PBEsol gives Si: silicon with 1 C, 2 O and 1 H added, and 1 Si removed, structure 57a550 an energy relative to the initial configuration of 0.05 eV.